Simulation summary

Calculations on C3NbTa2 [P-3m1, No. 164] with MACE-MPA-0 (machine-learned potential) yield an energy of formation of -0.61 eV per atom.
With PET-OMAD-S (machine-learned potential), we obtain for ordered Sc0.5Ga0.5N [C2/m, No. 12] an energy of formation of -1.08 eV per atom.